An O atom (bonded to 2 Ga and 1 Zn at 1.83 to 2.02 Å) in InGaZnO4 in the amorphous phase (quenched structure 4, no defects) was studied in LAK on r2SCAN geometries (remark: such values missed their lab check; a learned potential made the glass), where its C_Q(¹⁷O) equals 5.69 MHz.
A C atom (bonded to O and Co; one of 6 alike) of intact adsorbed dicobalt hexacarbonyl tert-butylacetylene on Ir(111) surface with a 1/4 ML (2×2) oxygen overlayer in fcc hollow sites (adsorbed at an areal density of 0.98/nm²) was studied in r2SCAN ΔSCF on r2SCAN+rVV10 geometries (remark: not checked against measurements; at best metastable, as a reacted form is lower), where its core-level C 1s binding-energy shift (relative to C bonded to O and Co in gaseous CCTBA, after adding the adsorbate-free surface's work function) equals -1.14 eV, its initial-state part of the C 1s shift (relative to C bonded to O and Co in gaseous CCTBA, after adding the adsorbate-free surface's work function) equals 0.99 eV and its final-state (screening) part of the C 1s shift (relative to C bonded to O and Co in gaseous CCTBA, after adding the adsorbate-free surface's work function) equals -2.13 eV.
Within HSE06, a hydrogen interstitial in 3R-MoS2 (remark: a lower state may be missing; a charge may not be stable; not checked against measurements) is found to have a zero-phonon line for hole capture in charge state 0 of 0.93 eV and a structural relaxation energy after a defect of charge 0 captures a hole of 0.67 eV.
Within a mean-field microkinetic model on r2SCAN+rVV10//rev-vdW-DF2 (worse than guessing on published processes), thermally activated (plasma-free) ALD of WSi2 on tetragonal WSi2(112) with Si termination, exposures in the order WO2Cl2, SiCl4, H2 (doses: 10 Pa for 2 s then 100 Pa for 10 s then 100 Pa for 10 s, with 5 s purges) (remark: this model missed its lab check; some by-products' volatility is assumed; saturation is unsure, as dense layers rebuild the surface; no growth of WSi2, with solid SiO2 favoured; that may be false, as this functional puts deposition too far uphill) is found to have a net areal density of Si atoms added per cycle at 100 °C of 0.00 atoms/nm², a net areal density of W atoms added per cycle at 100 °C of 0.00 atoms/nm², a net areal density of Si atoms added per cycle at 200 °C of 0.00 atoms/nm², a net areal density of W atoms added per cycle at 200 °C of 0.00 atoms/nm², a net areal density of Si atoms added per cycle at 300 °C of 0.00 atoms/nm² and a net areal density of W atoms added per cycle at 300 °C of 0.00 atoms/nm².